Computed values

Compound & Symmetry & System & Functional & Theoretical E$_{g}$ [eV] \\
\hline
trigermanium tetranitride (Ge$_{3}$N$_{4}$) & P31c & uniaxial [11$\bar{2}$0] strain of +2.4% & HLE17 & 2.3 \\